DFT results

formula, symmetry, system, functional, result
La2CoSnO6, P4/mmm, -, DFT-PBEsol, volume per atom 12 Å³ per atom
ordered Cd0.5Zn0.5GeO3, R3, -, DFT-PBE, volume per atom 11 Å³ per atom
ordered Ga0.5In0.5As0.5Sb0.5, Pmm2, -, DFT-PBE, first-shell Ga bond distance (max.) 2.676 Å
ordered Al0.5In0.5Sb, P-4m2, -, DFT (LDA), lowest ω_opt(Γ) (< 0 if imaginary) 48.05 cm⁻¹
SnZnS2, P4mm, -, LDA (VWN), calculated E_g 0.0 eV
BaCa2PAs, P4mm, -1.6% biaxial strain in the (100) plane, HSE06@PBE, calculated E_g 2.3 eV
Sc2AlN3, P-3m1, -, DFT-PBEsol, calculated smallest valence-to-conduction band gap at the same k-point 1.743 eV
HfS2, -, ultrathin sheet, DFT-PBE, calculated E_g 1.3 eV
CoAgAl2, P4/mmm, spins ferromagnetic, WC, magnetic moment per atom 0.1 μB per atom
MnP-type CoAs, -, +3% biaxial strain in the (001) plane, PW91, magnetic moment per atom 0.1 μB per atom
ordered Hf0.5Zr0.5SSe, -, "ultrathin sheet, -1% biaxial strain in its plane", DFT-PBEsol, "E_strain 2.477 meV/atom; average in-plane stress σ_2D (+ tensile, − compressive) -0.932 N/m"
ZnSiO3, C2/m, -2.25% uniaxial strain along [010], HSE06@PBE, calculated smallest valence-to-conduction band gap at the same k-point 4.766 eV